First-principles data

We ran r2SCAN+D4 on CsInO2 (R-3m) and found that its electron band mass is 0.31 m_0.
When MnFe2Co3 (P4/mmm) ((110)-plane biaxial strain: -2.4%) is calculated with MEAM (force field), the V/N is 11.2 Å^3/atom.